GaAlS3 (space group Pnma), (010)-oriented surface, film 5.3 angstroms in thickness by HISS (remark: doubtful: it includes the strain energy of another functional's geometry) => E_surf 0.52 J m-2
SrGeF (space group R-3m), (11-20)-oriented surface, film 6.1 angstroms in thickness by r²SCAN => E_surf 0.71 J m-2
W2Mo (space group I4/mmm), (110)-oriented surface, film 11.1 angstroms in thickness by HSE03 (remark: doubtful: it includes the strain energy of another functional's geometry) => E_surf 3.56 J m-2
Ca4AgCuN2 (space group Amm2), (010)-oriented surface, film 8.8 angstroms in thickness by r²SCAN => E_surf 1.08 J m-2
MgBeCd2Te4 (space group Cm), (010)-oriented surface, film 11.0 angstroms in thickness by MS1 (remark: doubtful: it includes the strain energy of another functional's geometry) => E_surf 0.23 J m-2
YbMgSn (space group P-62m), (10-10) surface, 19.5 Å film by r²SCAN => E_surf 1.04 J m-2
MnPd2In (space group Fm-3m), (110)-oriented surface, film 4.5 angstroms in thickness by HSE (remark: doubtful: it includes the strain energy of another functional's geometry) => E_surf 1.11 J m-2
TiPtCuAl (space group F-43m), (110)-oriented surface, film 10.8 angstroms in thickness by optB88-vdW (remark: doubtful: it includes the strain energy of another functional's geometry) => E_surf 1.80 J m-2
BaCrO4 (space group Pnma), (100) surface, 13.5 Å film by CHGNet 0.3.0 (machine-learned potential) => E_surf 0.30 J m-2
Sc4GaGeC2 (space group P-6m2), (11-20)-oriented surface, film 4.9 angstroms in thickness by MACE-MPA-0 (machine-learned potential) => E_surf 1.37 J m-2
ordered MgPbSe1.5Te0.5 (space group P1), (010)-oriented surface, film 10.4 angstroms in thickness by MS1 (remark: doubtful: it includes the strain energy of another functional's geometry) => E_surf 0.39 J m-2
RhAsS (space group Pca2_1), (010)-oriented surface, film 5.8 angstroms in thickness by HISS (remark: doubtful: it includes the strain energy of another functional's geometry) => E_surf 1.57 J m-2